EuLa2Ga3 in P4/mmm / hybrid DFT (HSE06) / atomic volume 27.2 A^3/atom